Calculated properties

## Al3AuLa3Si2 [P-62m], (10-10) surface, 18.7 Å thick layer
MACE-MPA-0 (machine-learned potential) results
surface formation energy: 0.92 J m⁻²

## PdTi2Si2 [P4/mbm], neutral silicon vacancy, periodic cell with 30 atoms
DFT-LDA results
density of states within about 0.4 eV of the Fermi energy: 0.712 states/eV per atom